Calculated properties

Formula	Space group	Case	Functional	Result
Mo2SSeTe2	-	V_Mo^× (next to 1 S, 2 Se and 3 Te) in a sheet, 36-site supercell, all Δμ = 0 relative to the elemental phases	SevenNet-l3i5+D3(BJ) (machine-learned potential)	energy of formation 2.35 eV
ScBaNaSi2O7	P21/m, #11	-	hybrid DFT (HSE06)	unit-cell edge length a 6.847 Å; cell length b 5.631 Å; unit-cell parameter c 8.833 Å
Zr2Hf3S5Se5	Cm, #8	-	PET-OMAD-S+D3(BJ) (machine-learned potential)	bulk modulus 45 GPa
BaAgBiSe3	P21/m	-	DFT-PBEsol	lowest zone-center optical phonon frequency (negative if imaginary) 31.16 cm⁻¹
AlLiRb2H6 (110)	Fm-3m, #225	d_slab = 8.4 Å	DFT-PBEsol	CBM depth below vacuum 2.33 eV
cadmium oxide	-	(10-10)-oriented film, roughly 13 angstroms thick	HSEsol	calculated minimum direct energy gap 1.190 eV
CoRh2W	-	(100)-oriented film, ~8 Å thick ({0001} of the parent hexagonal lattice)	DFT (r2SCAN)	total magnetic moment per atom 0.31 μB per atom
ordered PbS0.8Te0.2 (100)	Immm, #71	d_slab = 8.5 Å	N12-SX	calculated band gap E_g 1.27 eV
CoGe2	Fm-3m	-	PET-OMat-S (machine-learned potential)	bulk modulus 130 GPa
palladium sulfide	P-3m1, #164	ε_biaxial = +2%, strain plane (0001)	r²SCAN+rVV10	D(E) averaged from about 0.4 eV below to about 0.4 eV above E_F 0.556 states/eV per atom
PtIrGe2	P21/m, #11	-	DFT (r2SCAN)	D(E) averaged from about 0.2 eV below to about 0.2 eV above E_F 0.151 states/eV per atom
Pd2PtNi7Co2	I4mm, #107	-	hybrid DFT (HSE06)	D(E) averaged from about 0.4 eV below to about 0.4 eV above E_F 0.364 states/eV per atom; spin polarization near E_F -36.29 %; maximum spin magnetic moment on a single atom 2.226 μ_B